CsF2 in I4/mmm, (001) surface, 14.2 Å film by HSE06 -> calculated electronic band gap 0.8 eV
Li4BaAs2 in R-3m, (10-11) surface, 11.4 Å film by HISS -> calculated electronic band gap 1.9 eV
Zr3S5Te in P31m, No. 157 by HSE06+D3 -> calculated electronic band gap 1.4 eV
HgIrCl6 in C2, sheet, 2 layers by r²SCAN+D3(BJ) -> calculated electronic band gap 0.0 eV